cubic AgBiSr2 (Fm-3m), (110) facet, 5.6 Å film / r2SCAN / avg. NN distance r_NN 3.332 Å / geometric slab thickness excluding atomic radii 2.807 Å / closest atom–atom distance 3.293 Å
monoclinic GaInTi4 (C2/m), (100) facet, 13.5 Å film / mTASK / average DOS within approximately ±0.2 eV of the Fermi level 0.796 states/eV per atom
omega-titanium, (10-11) facet, 15.9 Å film / LDA / calculated E_g 0.0 eV [measured: bulk Ti (hexagonal): band gap = 0 eV (a metal, no gap)]
Sr3Ni4Sb4 (I-42m), neutral Sb-on-Ni antisite, 33-atom cell, from the pure elements / HSE06 (remark: doubtful: it includes the strain energy of another functional's geometry) / E_form 1.3 eV